Simulation summary

trigonal Cd$_3$Hg$_3$SeTe$_5$ [P3m1, trigonal], Zn substituting for Hg (next to 1 Se and 3 Te), 11.1% Zn doping; SG4; computed ε(lowest unoccupied) − ε(highest occupied): 0.000 eV
Ti5In2Bi [I4/mmm], Ag substituting for In, 1 in 8; PBEsol; substitution energy E$_{sub}$: 0.53 eV
tetragonal Ta$_2$MoMn (110) surface [P4/mmm, tetragonal], thickness t = 8.8 Å; HSE06; computed E$_g$: 0.00 eV
trigonal Ge$_3$SeTe$_2$ [P3m1, trigonal], S substituting for Se, 1-in-4 replacement; revTPSS (remark: doubtful: it includes the strain energy of another functional's geometry); substitution energy E$_{sub}$: 0.12 eV
NaYTl2Cl6 [R-3], (11-20) surface, 3.8 Å film; HSE06; surface formation energy: 0.28 J/m²
tetragonal ordered IrRhZnAl$_{0.5}$In$_{0.5}$ [P$\bar{4}$2m, tetragonal]; r2SCAN+SOC (remark: doubtful: it includes the strain energy of another functional's geometry); alloy formation enthalpy from the P$\bar{4}$3m parent compounds IrRhZnAl and IrRhZnIn: 27.58 meV atom⁻¹
γ-Sr$_2$GeSe$_4$, P substituting for Se (3-fold site), 1-in-16 replacement; r2SCAN; cell spin magnetic moment: 1 μ_B; maximum local spin moment: 0.420 μ_B
monoclinic SrV$_2$O$_5$ [P2$_1$/m, monoclinic], Na substituting for Sr, 1-in-4 replacement; r2SCAN; computed largest energy gap near the Fermi level: 2.097 eV; computed ε(lowest unoccupied) − ε(highest occupied): 0.000 eV
PdF$_4$, Co substituting for Pd in a sheet, 1-in-4 replacement; LDA (remark: doubtful); work function φ: 9.27 eV
Hf2FePtSb2 [I-42d]; r2SCAN; incompressibility: 153 GPa
Ge2N2O [Cmc21], P substituting for N, 6.25% P; EV93; computed largest energy gap near the Fermi level: 3.086 eV; computed ε(lowest unoccupied) − ε(highest occupied): 3.086 eV
cubic CaYAuSn [F$\bar{4}$3m, cubic], Zr substituting for Ca, 25% Zr doping; HSE06; density of electronic states g(E) within roughly 0.4 eV on either side of the Fermi level: 0.472 states/eV per atom
Cs2MnF5 [P4/mmm], Mg substituting for Mn, 1 in 4; r2SCAN (remark: not the ground state); cell spin magnetic moment: 11 μ_B; maximum local spin moment: 3.321 μ_B
monoclinic H$_2$FePO$_5$ [C2/c, monoclinic], N substituting for O (next to 2 H), 5% N doping; HSE06 (remark: not the ground state); computed largest energy gap near the Fermi level: 1.544 eV; computed ε(lowest unoccupied) − ε(highest occupied): 1.544 eV; cell spin magnetic moment: 19 μ_B; maximum local spin moment: 4.184 μ_B
chalcopyrite MgSiN$_2$; evGW0@PBEsol; computed E$_g$: 4.96 eV; vs observed: MgSiN2 (Pna21): band gap 5.6 eV (X-ray emission and absorption)
monoclinic RuFeIr$_3$ [C2/m, monoclinic]; PET-OMat-S (machine-learned potential); formation enthalpy: -0.03 eV/atom
monoclinic Se$_2$S [P2$_1$, monoclinic], As substituting for Se (site 2 of 2), 1-in-24 replacement; r2SCAN+D3(BJ); a: 4.146 Å; b lattice parameter: 8.242 Å; c-axis lattice parameter: 4.757 Å; mean dopant–neighbour distance over the 2 closest atoms: 2.340 Å; volume change per atom: 0.301 %
cubic HfAgCuIn (110) surface [F$\bar{4}$3m, cubic], thickness t = 6.9 Å; PBEsol; work function φ: 4.56 eV
rhombohedral LaPdAuIn [R3m, rhombohedral]; PET-MAD-S 1.6 (machine-learned potential); elastic constant C$_{44}$: 27.63 GPa; polycrystalline Poisson's ratio ν (Hill average): 0.345; polycrystalline longitudinal sound velocity: 3.301 km/s; shear sound speed (polycrystalline): 1.607 km/s; Debye temperature Θ$_D$ from the average sound velocity: 189.1 K
CaNi4Si2 [P42/mnm], (001) surface, 5.4 Å film; PBEsol; surface formation energy: 2.00 J/m²
monoclinic LuSeO$_3$F (010) surface [P2$_1$/m, monoclinic], thickness t = 13.8 Å; PBEsol; electron affinity: 3.07 eV
orthorhombic Sc$_4$PdGa$_3$ [Pmm2, orthorhombic], neutral Ga vacancy (site 3 of 3), simulation box of 32 atoms; r2SCAN; average outward breathing displacement of the defect's nearest neighbours: -0.040 Å; maximum host-atom displacement: 0.120 Å
BaY$_3$Ru, (001)-oriented slab, thickness ≈ 13 Å, indices referred to the ordered cell, La substituted for the outermost Ba; vdW-DF-cx (remark: doubtful: the run may have ended in a false, metastable or unconverged electronic or spin state); net magnetization: 0.00 μ_B/atom
orthorhombic ScAsSe (001) surface [Pnma, orthorhombic], thickness t = 18.1 Å; HSE06; mean distance to the closest neighbouring atom: 2.624 Å; distance between the top and bottom atomic planes of the slab: 17.27 Å; shortest interatomic contact: 2.494 Å
ScRhPtIn [I-4m2], (100) surface, 10.7 Å film; HSE06; computed E$_g$: 0.00 eV
Nb2Co2In [P4/mbm], (100) surface, 10.5 Å film; MS0 (remark: doubtful: it includes the strain energy of another functional's geometry); surface formation energy: 2.32 J/m²
hexagonal NaBeP (11$\bar{2}$0) surface [P6$_3$/mmc, hexagonal], thickness t = 5.5 Å; HSE06; valence band maximum below the vacuum level: 5.01 eV
hexagonal Nb$_3$Te$_4$ [P6$_3$/m, hexagonal], Na substituting for Nb, 1-in-18 replacement; r2SCAN+SOC; density of electronic states g(E) within roughly 0.4 eV on either side of the Fermi level: 0.378 states/eV per atom
orthorhombic Sr$_2$HfTe$_4$ [Pbam, orthorhombic], neutral Te vacancy (5-fold site), 28-atom simulation cell, with respect to the elemental phases; r2SCAN; formation energy E$_f$: 3.55 eV
CrMn2Ni [P4/mmm]; MEAM (force field); elastic constant C$_{11}$: 153.2 GPa; elastic constant C$_{12}$: 167.5 GPa; elastic constant C$_{13}$: 142.9 GPa; elastic constant C$_{33}$: 177.5 GPa; elastic constant C$_{44}$: 88.28 GPa
Cs2Li2HfSe4 [C222], neutral Li-on-Hf antisite, 36-atom cell, from the pure elements; PBEsol; formation energy E$_f$: 5.24 eV
cubic ScFeIrRh (110) surface [F$\bar{4}$3m, cubic], thickness t = 8.7 Å; r2SCAN; net magnetization: 1.03 μ_B/atom